Computed values

When the gas-phase oxidative addition of SiH<sub>2</sub>Cl<sub>2</sub> to Mo(C<sub>6</sub>H<sub>6</sub>)(CO)<sub>2</sub> to form MoH(SiHCl<sub>2</sub>)(C<sub>6</sub>H<sub>6</sub>)(CO)<sub>2</sub> is calculated with ωB97X-D3(BJ), the Mo partial charge in the first reactant (Hirshfeld scheme) is 0.32 e, the length of the silicon–hydrogen bond that reacts in the second reactant is 1.47 angstrom, the Si-H Mayer BO (reacting bond, reactant 2) is 0.94 and the q<sub>Hirshfeld</sub>(Si) in reactant 2 is 0.35 e. When solid Fe(C8H7F3NOS)2 (C8H7F3NOS has SMILES Cc1nc(C=C([O-])C(F)(F)F)sc1C) (molecular crystal, space group C2/c, 4 formula units per primitive cell) is calculated with r2SCAN-D4//rev-vdW-DF2 (remark: the same calculation in rev-vdW-DF2 missed its lab check on differences between like compounds; melting and decomposition are ignored; this method overstates metal-organics' vapor pressures, on average over tenfold), the log₁₀(P<sub>sat</sub>/Pa) at 25 °C is -6.9, the log₁₀(P<sub>sat</sub>/Pa) at 150 °C is 0.8, the log₁₀(P<sub>sat</sub>/Pa) at 200 °C is 2.7, the log₁₀(P<sub>sat</sub>/Pa) at 250 °C is 4.3 and the equilibrium sublimation temperature at p = 1 Torr is 456 K. When an O atom (neighbours Ga at 1.75 Å (which has 3 O), In at 2.15 Å (5 O), In at 2.26 Å (7 O); 2.79 Å from the defect) at an O vacancy (charge +2; the missing O was bonded to 2 Ga; nearest metals Ga at 2.2 Å, Ga at 2.7 Å, Ga at 2.9 Å, In at 3.4 Å and In at 3.5 Å) in In-Ga-O in the amorphous phase (In:Ga at. ratio 1:2) (broadening of 1 eV, energy axis shifted so the ZnO peak matches experiment) is calculated with r2SCAN with a full core hole (remark: such values missed their lab check; a learned potential made the glass), the photon energy of the 5th of 5 absorption maxima at the oxygen K edge is 546.5 eV. When P on Zn's site in MgZnSe2 [P-4m2] (an ordered alloy) is calculated with r2SCAN+rVV10 with HSE06 band edges (remark: a charge may not be stable; the host's gap may be too narrow), the ε(2+/+) − E<sub>v</sub> is 0.51 eV, the E<sub>c</sub> − ε(2+/+) is 2.43 eV, the ε(−/2−) − E<sub>v</sub> is 2.66 eV and the E<sub>c</sub> − ε(−/2−) is 0.28 eV. When an In atom (bonded to 5 O and 1 H; to 5 O without the defect; 1.93 Å from the defect) at interstitial H (charge -1; as H on metal; nearest metals Zn at 1.6 Å, In at 1.9 Å, Zn at 2.2 Å, In at 3.2 Å and In at 3.2 Å) in In-Zn-O in the amorphous phase (In:Zn at. ratio 1:1) is calculated with HSE06 on r2SCAN geometries (remark: such values missed their lab check, which had only other elements; a learned potential made the glass; usually not the lowest form at this charge), the C_Q (e²qQ/h) of ¹¹⁵In is -77 MHz. We ran RPBE ΔSCF on r2SCAN+rVV10 geometries on a surface Ta atom (bonded to 10 Ta, and to O of the adsorbate; 0.2 Å above the adsorbate-free surface's top heavy atom; one of 2 alike) beside intact adsorbed acetylacetone (enol) on clean Ta(110) surface (at a coverage of 0.81/nm²) (remark: its lab check passed, but had no case like this) and found that its Ta 4f7/2 binding energy (referenced to the Fermi level, calibrated to one measured line) is 22.24 eV and its Ta 4f7/2 core-level shift with respect to the substrate line is 0.67 eV. When CH<sub>3</sub>CCHCCH<sub>2</sub> adspecies on the Al termination of NiAl(100) is calculated with rev-vdW-DF2 (remark: this method missed its lab check), the reaction energy of formation from gaseous CH<sub>4</sub> and gaseous H<sub>2</sub> is 3.75 eV. When In at the CSL interface of Cu(111) with two graphene layers (interfacial area of 0.66 nm² per solute, 12:13 surface-cell matching, rotated 16.1°, strains of -1.5% and -1.5% applied to the graphene) is calculated with rev-vdW-DF2 (remark: the same calculation in r2SCAN missed its lab check; an idealized interface, with no sites tried inside the graphene), the Rice–Wang ΔW<sub>sep</sub> per solute atom (solute on the graphene fracture surface, < 0 if embrittling) is 2.09 eV.